First-principles data

Q: What does PET-OMat-S (machine-learned potential) give for Pt2AuAg3 (#164)?
A: The elastic constant C44 is 26.95 GPa, the Poisson's ratio (Hill average) is 0.365, the longitudinal speed of sound in a polycrystal is 3.636 km/s, the transverse speed of sound in a polycrystal is 1.677 km/s and the elastic Debye temperature is 219.7 K.

Task: estimate the PET-OMAD-S (machine-learned potential) result for IrRh2Pt (#123).
Answer: elastic constant C44 176.3 GPa, Poisson's ratio (Hill average) 0.271, longitudinal speed of sound in a polycrystal 5.490 km/s, transverse speed of sound in a polycrystal 3.076 km/s and elastic Debye temperature 423.0 K